Crystal; Case; Theory; Remark; Result
lanthanum interstitial in amorphous Si2N2O; charge state +3, averaged over the lowest-energy site in each cell; r2SCAN; "this method missed its lab check; a learned potential made the glass; the guest binds to a flaw of the glass in some cells"; distance from La to its nearest neighbor 2.28 angstrom
F-covered RuAl(110) at a coverage of 1.0 F atoms/nm², starting from the clean surface; A = 1.00 nm² per surface cell; rev-vdW-DF2//r²SCAN+rVV10; "r2SCAN+rVV10 missed its lab check on level shifts; r2SCAN+rVV10's magnetism here may be an artefact"; "φ 5.07 eV; modification-induced work function change, ΔΦ 0.14 eV"
reaction Co(tmeda)(C2H5)Cl* → Co(tmeda)(C2H4)Cl* + H* on Al/Co-terminated CoAl(110); tmeda: tetramethylethylenediamine; optB88-vdW//rev-vdW-DF2; "the same calculation in rev-vdW-DF2 missed its lab check; the program warned about an electronic state"; activation energy from the adsorbed reactant 0.35 eV
the aqueous cleavage of the Si-F bond of Si(OH)3-F by water (helped by NH4⁺); 3 further explicit waters, etchant at 1 mol/L, associative path; r²SCAN-D4/SMD//B3LYP-D4; this method missed its lab check; "Gibbs free energy barrier at 25 °C (largest rise from the reactants or any preceding minimum) 63.5 kJ mol⁻¹; log10 k (Eyring, per bond, k in s⁻¹, 25 °C, 1 M etchant) 1.7"